Formula & Case & Theory & Remark & Electric quadrupole interaction constant C_Q(⁶⁷Zn) [MHz] \\
\hline
amorphous Ga-Zn oxide (Ga:Zn = 1:5) & Zn atom (bonded to 4 O at 1.91 to 2.02 Å), defect-free, quenched sample 6 & r2SCAN with semicore states & such values missed their lab check; a learned potential made the glass & -12.9 \\